Calculated properties

According to r2SCAN meta-GGA, Sc2In3Ti6S16 [R3m, no. 160] has a computed E_g of 0.10 eV.
At the r2SCAN meta-GGA level, Ti15Mn8Co8Ga [F-43m, no. 216] shows a computed E_g of 0.00 eV.
According to r2SCAN+rVV10, LaNi2Au3Sb4 [Amm2, no. 38] has a formation energy of -0.20 eV atom⁻¹.
According to r2SCAN+U, LuCuO3 [Cmc21, no. 36] has a volume per atom of 11.8 Å³ per atom.
According to r2SCAN+rVV10, PbTa2S7 [P21/m, no. 11] has a magnetic moment per atom of 0.00 Bohr magnetons per atom.
According to r2SCAN+U, NiFe2O4(001) [Pmma, no. 51] has a surface energy of 1.35 J/m^2.
According to r2SCAN meta-GGA, MgB12H10(011) [Imma, no. 74] has a surface energy of 0.42 J/m^2.
At the PBEsol against the same mixture relaxed again level, Mg2VO4 [Cm, no. 8] (compare: mixture) shows a ΔE vs. competing-phase mixture (PBEsol) of 109 meV atom⁻¹.
At the r2SCAN meta-GGA level, Ba4CoS5 [P21/c, no. 14] shows a magnetic moment per atom of 0.00 Bohr magnetons per atom.
At the r2SCAN meta-GGA level, BaSrHf2N4 [Cmc21, no. 36] shows a volume per atom of 19.4 Å³ per atom.
At the r2SCAN meta-GGA level, Ba2Mn3CuAs3Te [P4/nmm] shows a maximum local moment m_max of 3.95 μB, a saturation magnetic polarisation J_s of 0.00 T and an energy of the lowest non-ferromagnetic order relative to the ferromagnetic state of -398 meV per magnetic atom.
At the r2SCAN meta-GGA level, W3Ru3Cd [Pm, no. 6] shows a computed E_g of 0.00 eV.
At the r2SCAN+DMFT at 600 K with a fixed double counting, paramagnetic level, ZrCoRh2 [Cmcm, no. 63] (double counting: fixed, bands: r2scan, kelvin: 600) shows a band gap of the paramagnetic state from DMFT of 0.0 eV, a largest long-lived local moment along one axis in paramagnetic DMFT of 0.79 μB and a largest equal-time local moment along one axis in DMFT of 1.60 μB.
At the r2SCAN meta-GGA level, LaPd5(10-13) [P6/mmm, no. 191] shows a surface energy of 1.58 J/m^2.
At the r2SCAN meta-GGA level, LaW2N3 [P4/mmm] shows a density of 11.39 g/cm^3, a formation energy with respect to competing phases of 15 meV atom⁻¹, a crystal binding energy relative to isolated atoms of 6.71 eV atom⁻¹ and a density of states at the Fermi level of 0.23 per eV per atom.
According to PBEsol+DMFT at 600 K with a fixed double counting, paramagnetic, Sc2Co4SnGe [P4/mmm, no. 123] (double counting: fixed, bands: pbesol, kelvin: 600) has a band gap of the paramagnetic state from DMFT of 0.0 eV, a mass enhancement m*/m from DFT+DMFT of 1.88, a Sommerfeld coefficient γ per formula unit from DMFT of 62.2 mJ/(mol K²), a largest long-lived local moment along one axis in paramagnetic DMFT of 0.43 μB and a largest equal-time local moment along one axis in DMFT of 1.42 μB.